{"formula": "SnCdSeTe", "sg": "P63mc", "case": "on the lattice of SnZnSeTe", "xc": "r2SCANh", "calculated lowest direct bandgap [eV]": 1.332}
{"formula": "Ca6Si2NF", "sg": "Fm-3m", "xc": "HLE17", "calculated lowest direct bandgap [eV]": 0.474}
{"formula": "rock-salt KBr", "xc": "HSE06", "calculated lowest direct bandgap [eV]": 5.545, "measured": "band gap = 7.4 eV"}
{"formula": "tetragonal Lu2Sc3Ga2N7", "sg": "I4mm, No. 107", "xc": "HSE06", "calculated lowest direct bandgap [eV]": 1.054}
{"formula": "cubic Li6PO5I", "sg": "F-43m, No. 216", "xc": "r2SCAN0", "calculated lowest direct bandgap [eV]": 8.190, "median energy of optical excitations [eV]": 11.93}
{"formula": "CsHS", "sg": "P21/m", "case": "on the lattice of CsHSe", "xc": "PBEsol", "calculated lowest direct bandgap [eV]": 2.944}
{"formula": "ZnSiAs2", "sg": "Pna21", "xc": "r²SCAN", "calculated lowest direct bandgap [eV]": 1.488, "measured": "ZnSiAs2 (chalcopyrite, I-42d): smallest direct gap = 2.13 eV (300 K, A transition, pseudodirect material)"}
{"formula": "orthorhombic Cu2CdSiTe4", "sg": "Ama2, No. 40", "xc": "HSE06", "calculated lowest direct bandgap [eV]": 1.239, "hole conductivity effective mass (directional harmonic mean) [m_e]": 0.257}
{"formula": "cubic TiMnIrSn", "sg": "F-43m, No. 216", "xc": "PBE0", "calculated lowest direct bandgap [eV]": 2.521}
{"formula": "rhombohedral InGa3BP5", "sg": "R3m, No. 160", "case": "(11-20) biaxial strain, ε = -2.25%", "xc": "HSE06", "remark": "doubtful: the cell may not be fully relaxed", "calculated lowest direct bandgap [eV]": 0.840, "half-trace of the in-plane stress tensor (compression negative) [GPa]": -5.219}
{"formula": "trigonal Ti2MoS2Se4", "sg": "P3m1, No. 156", "xc": "HSE06", "calculated lowest direct bandgap [eV]": 1.290}
{"formula": "hexagonal BaPdO3", "sg": "P63/mmc, No. 194", "xc": "HSE06", "calculated lowest direct bandgap [eV]": 3.468}